Calculated properties

thermal ALD of ZrSi2 on Si-terminated ZrSi2(021) (axes c < a < b) from ZrCp2Cl2, then SiHCl3, then H2, doses: 10 Pa for 2 s then 100 Pa for 10 s then 100 Pa for 10 s, with 5 s purges; a mean-field microkinetic model on rev-vdW-DF2 (worse than guessing on published processes) (remark: this model missed its lab check; the model has no sink for the precursor's carbon, so any that stays limits growth; some by-products' volatility is assumed; etching, with solid ZrC favoured; that may be false, as this functional puts deposition too far uphill; the amount may depend on the film's assumed reach); net growth per cycle (GPC) of Si at 300 °C: -6.0 atoms/nm²; net growth per cycle (GPC) of Zr at 300 °C: -3.0 atoms/nm²